Simulation summary

Calculations on ordered Mg0.5Zn0.5O (R3m, No. 160) (+2.4% (0001) biaxial strain, out-of-plane dimension fixed) with PBEsol yield a min. optical phonon freq. at Γ (imag. as negative) of 123.3 cm-1, an average high-frequency dielectric constant of 4.010, an isotropically averaged refractive index n(λ → ∞) of 2.002 and an optical anisotropy Δn (n_e − n_o) of -0.055.

Calculations on ordered Ba0.5Sr0.5Ti0.5Zr0.5O3 (Pmmm, No. 47) with PBEsol yield a min. optical phonon freq. at Γ (imag. as negative) of -276.7 cm-1.

Calculations on CuFe2Ni (Cm, No. 8) with EAM (force field) yield a min. optical phonon freq. at Γ (imag. as negative) of 101.9 cm-1.

With PBEsol, we obtain for KLaO6Ru2 (Amm2, No. 38) a min. optical phonon freq. at Γ (imag. as negative) of 109.4 cm-1.

Calculations on ordered Cd0.5Hg0.5S (R3m, No. 160) (uniaxial strain ∥ [11-20]: -0.5%) with WC yield a min. optical phonon freq. at Γ (imag. as negative) of 31.52 cm-1.

With r2SCAN, we obtain for a freestanding sheet of GaSe (remark: doubtful) a min. optical phonon freq. at Γ (imag. as negative) of 57.14 cm-1.

Calculations on Zn3InAlO6 (R3m) (+1% uniaxial strain along [0001]) with PBEsol yield a min. optical phonon freq. at Γ (imag. as negative) of 54.38 cm-1.

Calculations on C3GePb4 (P-4m2, No. 115) with PBEsol yield a min. optical phonon freq. at Γ (imag. as negative) of 29.93 cm-1.

With SevenNet-0 (machine-learned potential), we obtain for rutile O2Sn (ε_biax = +2% in the (110) plane) a min. optical phonon freq. at Γ (imag. as negative) of 123.9 cm-1.

With LDA, we obtain for a freestanding sheet of OPb a min. optical phonon freq. at Γ (imag. as negative) of 56.23 cm-1.

Calculations on Hg2STe2Zn (P3m1, No. 156) with Stillinger-Weber (force field) yield a min. optical phonon freq. at Γ (imag. as negative) of 33.61 cm-1.

With PBE, we obtain for ordered Ta0.5Nb0.5P (P-6m2, No. 187) a min. optical phonon freq. at Γ (imag. as negative) of 183.0 cm-1.

Calculations on WS3 (Pm-3m) (+2.4% biaxial strain in the (111) plane, other dimensions held) with PBEsol (remark: doubtful) yield a min. optical phonon freq. at Γ (imag. as negative) of -40.04 cm-1.

With PBE, we obtain for hcp Ag (P63/mmc) (-3.6% biaxial strain in the (0001) plane) a min. optical phonon freq. at Γ (imag. as negative) of 56.29 cm-1.

With PBE, we obtain for TaMoN2 (P-3m1) a min. optical phonon freq. at Γ (imag. as negative) of 162.6 cm-1.

With SevenNet-0 (machine-learned potential), we obtain for Al6BaHfNi4 (P6/mmm, No. 191) a min. optical phonon freq. at Γ (imag. as negative) of -47.55 cm-1.